1. PdSc15O16(SeO3)8 (P1): HSE06 calculated band gap E_g 2.80 eV
2. ZnSiAs2 (Pna21): r2SCAN volume 21.5 A^3/atom
3. Ta9Sn3N4 (P-31m): PBEsol ΔH_f -0.72 eV/atom
4. InSe (P-3m1): r2SCAN net magnetization 0.00 Bohr magnetons per atom
5. Lu3TaO7 (P-1): r2SCAN ρ 9.72 g cm⁻³, E_compound − E_competing phases 8 meV/atom, E_coh 7.38 eV/atom
6. SrPt3O6 (Immm): HSE06 calculated direct band gap 0.76 eV
7. Th2O2S (I4/mmm): r2SCAN volume 18.5 A^3/atom
8. CuAlP4 (P41): r2SCAN volume 18.9 A^3/atom